Calculated properties

Formula, Case, Functional, d_min(Si-Ir) [Å], Bader charge of the Si solute [e], Additional expansion perpendicular to the boundary plane vs. the clean boundary [Å]
Si solute at the fcc Ir Σ5 (001) twist boundary, "substituting for Ir, 1.35 solute atoms per nm²", r2SCAN, 2.36, 1.24, -0.04